Computed values

Within r²SCAN+rVV10, a polar o-phase (Pca21) ZrO₂ (101) film with 8 layers of metal ions and vacuum on both sides (polar axis c, with 1 × (3 O replaced by 2 N) on each face per 37 Å² cell, faces named by its polarization as cut) (remark: not checked against measurements; the film left that phase as it relaxed, and what it became depends on the search) is found to have an excess stress per face along the cell's 5.06 Å edge (positive if tensile) of -4.17 N/m, an excess stress per face perpendicular to the cell's 5.06 Å edge (positive if tensile) of 3.72 N/m and a magnitude of the shear excess stress per face along the cell's 5.06 Å edge of 0.13 N/m.